compound	system	method	remark	result
ZrCl₄ on fluorinated wurtzite ZnO(101̄0) with 11.9 F/nm²	associative (non-dissociative) adsorption at 0.75 nm⁻²	r2SCAN+rVV10	the surface is metastable, as it has a lower form; at best metastable, as a reacted form is lower in r2SCAN+rVV10; a bond of the surface opens	d_min(Cl_ads-Zn_surf) 2.31 Å; d_min(Zr_ads-O_surf) 2.04 Å; d_min(Zr_ads-F_surf) 2.00 Å; largest change in Zr–Cl bond distance upon adsorption 0.387 Å
HCl adsorbed on bare zinc-blende ZnS(110)	associative (non-dissociative) adsorption at 0.82 nm⁻²	r2SCAN+rVV10	-	d_min(Cl_ads-Zn_surf) 2.55 Å; shortest H···S hydrogen-bond distance (adsorbate Cl-H donor) 2.05 Å; largest change in Cl–H bond distance upon adsorption 0.073 Å